DFT results

* InGaZnO₄ (P2/m, No. 10), Se substituting for O (SeO), Ga and Zn ordered in rows, charge +3, spin 1/2, on the O site with 1 Ga and 3 In at a mean 2.15 Å, about C1 symmetry, nucleus: Se with 1 O at 1.84 Å, 2 In at 2.50 to 2.89 Å and 1 Ga at 2.63 Å, part of the defect and with the most spin: hybrid DFT (HSE06) (remark: this charge is never the stable one) spin density integrated over the atom's Voronoi cell 0.461 electrons, local s-channel spin population (PAW-sphere projection) 0.029 electrons, local p-channel spin population (PAW-sphere projection) 0.291 electrons, d contribution to the site's PAW-sphere spin magnetisation 0.006 electrons
* quartz (SiO₂) (P3₂21, No. 154), interstitial Cu atom (Cuᵢ), charge 0, spin 1/2, about C2 symmetry, nucleus: O with 2 Si at 1.61 to 1.62 Å, 3.01 Å from the atom with the most spin, mean of 2 alike: hybrid DFT (HSE06) (remark: this charge is never the stable one) local p-channel spin population (PAW-sphere projection) 0.001 electrons